Simulation summary

| crystal | space group | system | theory | remark | result |
|---|---|---|---|---|---|
| amorphous SiO2 with 4.1 OH groups/nm² | - | N atom (in C11H24N3Zr; bonded to 2 C and Zr; N-C 1.44 Å, N-Zr 2.08 Å) of reacted ZrCp(NMe2)3 (turned into C11H24N3Zr (with H from the slab, on O)), coverage 0.69 per nm² | r2SCAN ΔSCF on r2SCAN+rVV10 geometries | not checked against measurements; one small patch, and a learned potential made the glass; the surface is metastable, as it has a lower form; other products may be lower | N 1s binding energy shift with respect to N bound to 2 C and one Zr in gas-phase CpZr(NMe2)3 -0.54 eV; initial-state part of the N 1s shift (relative to N bonded to 2 C and Zr in gaseous ZrCp(NMe2)3) -0.01 eV; final-state (screening) part of the N 1s shift (relative to N bonded to 2 C and Zr in gaseous ZrCp(NMe2)3) -0.53 eV |
| beta-Si3N4 | P63/m | Al on Si's site next to a vacancy of N, charge 0, on the N site with 3 Si at 1.73 Å, atom: N with 2 Si at 1.69 to 1.70 Å and 1 Al at 1.81 Å, 1.8 Å from the defect | PBEsol ΔSCF on r2SCAN geometries | such values missed their lab check | ΔEB(N 1s) relative to the same site in the perfect lattice -0.70 eV; ΔEB(N 1s) relative to the perfect-crystal N site average -0.60 eV |